Formula, System, Theory, Shortest bond from adsorbate O to surface Rh [Å], Largest change in oxygen-oxygen bond length on adsorption [Å]
Rh(111) with adsorbed O2 and no other surface species or termination layer, "coverage 1.01 per nm², intact", r²SCAN+rVV10, 1.96, 0.209